DFT results

According to GGA-PBEsol, BaPtSi3 (No. 107) has a mean atomic volume of 19.2 Å³ per atom.